DFT results

rammelsbergite (NiAs2) in Pnnm / DFT-r2SCAN / ρλ along the worst axis: 18.7 ×10⁻¹⁶ Ω m²